## NiPt₄Co₂Mn (space group P2/m)
PET-OMat-S (machine-learned potential) results
modulus of rigidity (Hill average): 107.9 GPa
Hill-averaged Young's modulus: 251.6 GPa
Poisson's ratio (Voigt–Reuss–Hill average): 0.167
polycrystalline longitudinal sound velocity: 4.119 km s⁻¹
shear sound speed (polycrystalline): 2.605 km s⁻¹
ΘD (elastic): 360.9 K

## Ti2TaW5 (space group P42/mmc)
EAM (force field) results
modulus of rigidity (Hill average): 111.4 GPa
Hill-averaged Young's modulus: 287.5 GPa
C11: 349.5 GPa
C12: 168.0 GPa
C13: 170.3 GPa
C33: 342.4 GPa

## Mn3Pt (space group Pm-3n)
PET-OMat-S (machine-learned potential) results
remark: not the ground state
modulus of rigidity (Hill average): 45.37 GPa
Hill-averaged Young's modulus: 130.3 GPa
C11: 498.4 GPa
C12: 255.4 GPa
C44: 20.05 GPa
Poisson's ratio (Voigt–Reuss–Hill average): 0.435

## RuCoYGe₂ (space group I4̄m2)
MACE-MPA-0 (machine-learned potential) results
modulus of rigidity (Hill average): 54.51 GPa
Hill-averaged Young's modulus: 142.3 GPa
C11: 181.3 GPa
C12: 85.31 GPa
C13: 97.25 GPa
C33: 177.1 GPa

## ordered CdS₀.₅Se₀.₂₅Te₀.₂₅ (space group P3m1)
Stillinger-Weber (force field) results
modulus of rigidity (Hill average): 30.34 GPa
Hill-averaged Young's modulus: 76.45 GPa
C11: 92.94 GPa
C12: 33.19 GPa
C13: 30.75 GPa
C33: 102.7 GPa

## Al₄CoGd (space group Cmcm)
PET-OMat-S (machine-learned potential) results
modulus of rigidity (Hill average): 56.79 GPa
Hill-averaged Young's modulus: 140.1 GPa
Poisson's ratio (Voigt–Reuss–Hill average): 0.233
polycrystalline longitudinal sound velocity: 5.633 km s⁻¹
shear sound speed (polycrystalline): 3.323 km s⁻¹
ΘD (elastic): 422.7 K

## SrNbNO2 (space group P4/mmm)
DFT (PBEsol) results
modulus of rigidity (Hill average): 118.4 GPa
Hill-averaged Young's modulus: 295.5 GPa
relative energy vs. the Ima2 polymorph: 73.85 meV/atom
Poisson's ratio (Voigt–Reuss–Hill average): 0.248
polycrystalline longitudinal sound velocity: 7.827 km s⁻¹
shear sound speed (polycrystalline): 4.529 km s⁻¹

## CoCa₈ (space group Fm3̄m)
HISS results
modulus of rigidity (Hill average): 8.46 GPa
Hill-averaged Young's modulus: 21.87 GPa
C11: 23.15 GPa
C12: 14.82 GPa
C44: 13.54 GPa
Poisson's ratio (Voigt–Reuss–Hill average): 0.293

## Co3Ge2Se2 (space group R-3m)
MACE-MPA-0 (machine-learned potential) results
modulus of rigidity (Hill average): 50.00 GPa
Hill-averaged Young's modulus: 129.4 GPa
C11: 176.8 GPa
C12: 71.62 GPa
C13: 80.75 GPa
C33: 129.2 GPa

## MgCr3VTe8 (space group R3m)
PET-OMat-S (machine-learned potential) results
modulus of rigidity (Hill average): 13.77 GPa
Hill-averaged Young's modulus: 36.44 GPa
C11: 58.40 GPa
C12: 32.91 GPa
C13: 20.14 GPa
C33: 50.29 GPa

## MnPt2Co (space group I4/mmm)
SevenNet-l3i5 (machine-learned potential) results
remark: not the ground state
modulus of rigidity (Hill average): 83.56 GPa
Hill-averaged Young's modulus: 212.3 GPa
C11: 214.5 GPa
C12: 117.2 GPa
C13: 114.2 GPa
C33: 271.9 GPa

## Mg₂TeO₅ (space group Cmcm)
PET-OMat-S (machine-learned potential) results
modulus of rigidity (Hill average): 62.30 GPa
Hill-averaged Young's modulus: 158.9 GPa
Poisson's ratio (Voigt–Reuss–Hill average): 0.275
polycrystalline longitudinal sound velocity: 6.913 km s⁻¹
shear sound speed (polycrystalline): 3.849 km s⁻¹
ΘD (elastic): 547.7 K

## ordered AuAl₀.₅Ga₀.₅S₀.₅Se₁.₅ (space group P1), in the unit cell of Ag₂AlGaSSe₃
DFT (PBEsol) results
modulus of rigidity (Hill average): 14.82 GPa
Hill-averaged Young's modulus: 39.20 GPa
Poisson's ratio (Voigt–Reuss–Hill average): 0.323
polycrystalline longitudinal sound velocity: 2.885 km s⁻¹
shear sound speed (polycrystalline): 1.477 km s⁻¹

## Sn₂ZrHf₂Se₁₀ (space group P3̄m1)
PET-MAD-S 1.6+D3(BJ) (machine-learned potential) results
modulus of rigidity (Hill average): 20.58 GPa
Hill-averaged Young's modulus: 51.53 GPa
C11: 112.0 GPa
C12: 28.10 GPa
C13: 11.21 GPa
C33: 36.82 GPa

## CoCu4 (space group P42/m)
EAM (force field) results
modulus of rigidity (Hill average): 53.78 GPa
Hill-averaged Young's modulus: 142.0 GPa
C11: 190.5 GPa
C12: 94.12 GPa
C13: 112.8 GPa
C33: 166.6 GPa

## CaFePtSi2 (space group I-4m2)
SevenNet-l3i5 (machine-learned potential) results
modulus of rigidity (Hill average): 47.45 GPa
Hill-averaged Young's modulus: 125.0 GPa
C11: 173.5 GPa
C12: 76.87 GPa
C13: 87.33 GPa
C33: 180.0 GPa